Calculated properties

bixbyite In2O3 (Ia-3), F on O's site next to N on O's site, charge +1, spin 1/2, about C1 symmetry, nucleus: In with 5 O at 2.17 to 2.21 Å and 1 N at 2.21 Å, 2.21 Å from the atom with the most spin
functional: HSE06
remark: the isotropic part lacks core polarization
smallest-magnitude principal value of the ¹¹⁵In hyperfine tensor: -150 MHz
indium-115 hyperfine tensor eigenvalue with the second-largest absolute value: -155 MHz
principal ¹¹⁵In hyperfine coupling constant of largest magnitude: -159 MHz

InGaZnO4 (P2/m), Cr on Ga's site, Ga and Zn ordered in rows, charge +2, spin 1/2, about Cs symmetry, nucleus: In with 6 O at 2.13 to 2.27 Å, 3.61 Å from the atom with the most spin, mean of 2 alike
functional: HSE06
remark: the isotropic part lacks core polarization
smallest-magnitude principal value of the ¹¹⁵In hyperfine tensor: 15.5 MHz
indium-115 hyperfine tensor eigenvalue with the second-largest absolute value: 15.8 MHz
principal ¹¹⁵In hyperfine coupling constant of largest magnitude: 23.1 MHz